Computed values

[DFT (LDA)] Mg2Sc2Co in I4/mmm, (101) surface, 12.3 Å film (remark: doubtful: it includes the strain energy of another functional's geometry): surface energy = 1.2 J/m2